Simulation summary

AlVO<sub>4</sub> (P-1, no. 2)
functional: r2SCAN with HSE06 band edges
remark: only lower bounds
E<sub>C</sub> − E<sub>F</sub> at the n-type dopability limit: 0.42 eV